| formula | symmetry | system | method | remark | isotropic hyperfine parameter a(⁶⁹Ga) [MHz] | ⁶⁹Ga anisotropic hyperfine parameter b (A∥ = a + 2b) [MHz] |
|---|---|---|---|---|---|---|
| wurtzite GaN | - | pair made of an oxygen-on-nitrogen substitution and a manganese-on-gallium substitution, charge 0, spin 5/2, about Cs symmetry, nucleus: Ga with 4 N at 1.90 to 1.96 Å, 3.19 Å from the atom with the most spin, mean of 2 alike | HSE | the isotropic part lacks core polarization | 9.46 | 0.63 |
| beta-Ga2O3 | C2/m, monoclinic | pair made of a tin-on-gallium substitution and a beryllium-on-gallium substitution, charge +1, spin 1/2, on the Ga site with 4 O at a mean 1.84 Å and the Ga site with 6 O at a mean 2.00 Å, about Cs symmetry, nucleus: Ga with 4 O at 1.83 to 1.88 Å, 4.39 Å from the atom with the most spin | HSE | the isotropic part lacks core polarization | -2.49 | 0.20 |
| ZB GaAs | - | pair made of an oxygen-on-arsenic substitution and a nitrogen-on-arsenic substitution, charge 0, spin 1/2, about Cs symmetry, nucleus: Ga with 1 N at 2.03 Å and 3 As at 2.48 to 2.50 Å, 3.38 Å from the atom with the most spin | DD-PBE0 on HSE06 geometries | this charge is never the stable one; the isotropic part lacks core polarization | 89.4 | 4.32 |